HfNiGe(101̄0) surface (P6₃mc, No. 186), 10.5 Å thick / r2SCAN / mean density of states in a window of roughly ±0.2 eV centred on E_F: 0.586 states/eV per atom
Hf5MoRu4 (P4/mmm), (110) surface, 9.1 Å film / PBEsol / mean density of states in a window of roughly ±0.2 eV centred on E_F: 0.941 states/eV per atom
ordered In₀.₂₅Ga₀.₇₅, (100)-oriented film, thickness ≈ 8 Å, indexed as {110} in the underlying tetragonal cell, Zn substituted for the outermost Ga / PBEsol (remark: doubtful) / mean density of states in a window of roughly ±0.2 eV centred on E_F: 0.411 states/eV per atom
MgHfIr₂(1 1 0) surface (Fm3̄m, No. 225), 6.7 Å thick / r2SCAN (remark: doubtful) / mean density of states in a window of roughly ±0.2 eV centred on E_F: 0.521 states/eV per atom
Ti₂As(0 0 1) surface (I4/mmm, No. 139), 14.1 Å thick / r2SCAN / mean density of states in a window of roughly ±0.2 eV centred on E_F: 0.939 states/eV per atom
TaMn, (110)-oriented film, approximately 13 Å thick, with Fe on the outermost Mn sites / r2SCAN / mean density of states in a window of roughly ±0.2 eV centred on E_F: 0.471 states/eV per atom
TiNiP(0 0 1) surface (Pnma, No. 62), 3.4 Å thick / HSE06 / mean density of states in a window of roughly ±0.2 eV centred on E_F: 0.593 states/eV per atom
Co₂Pd₆Ni(0 1 0) surface (Fmmm, No. 69), 11.1 Å thick / HSE06 / mean density of states in a window of roughly ±0.2 eV centred on E_F: 0.291 states/eV per atom / spin polarization near the Fermi level: -18.24 %
Hf₂Ni₃CuAl₂(112̄0) surface (P3m1, No. 156), 10.2 Å thick / HSE06 / mean density of states in a window of roughly ±0.2 eV centred on E_F: 0.471 states/eV per atom
Co2Cu2Al (R-3m), (10-11) surface, 4.4 Å film / HSE06 / mean density of states in a window of roughly ±0.2 eV centred on E_F: 0.246 states/eV per atom / spin polarization near the Fermi level: 6.63 % / maximum local spin moment: 1.968 Bohr magnetons
Au₅CuSn₆(112̄0) surface (P3̄1m, No. 162), 3.7 Å thick / HSE06 / mean density of states in a window of roughly ±0.2 eV centred on E_F: 0.400 states/eV per atom
CuPS(0 1 0) surface (Pnma, No. 62), 8.8 Å thick / r2SCAN+rVV10 / mean density of states in a window of roughly ±0.2 eV centred on E_F: 0.351 states/eV per atom